Crystal  Space group  Method  Remark  Mixing energy relative to Fe<sub>4</sub>PdNi<sub>5</sub> and Mn<sub>4</sub>PdNi<sub>5</sub> in the Pmmm structure [meV per atom]  Poisson's ratio (Voigt–Reuss–Hill average)  Speed of sound (longitudinal, polycrystalline) [km/s]  Speed of sound (shear waves, polycrystal) [km/s]  Debye characteristic temperature from elastic data [K]
MnFe<sub>3</sub>PdNi<sub>5</sub>  Pmm2, no. 25  DFT-r2SCAN  doubtful: it relaxed to a cell whose proportions differ from the given one's by over 8%  17.80  0.323  5.569  2.848  416.8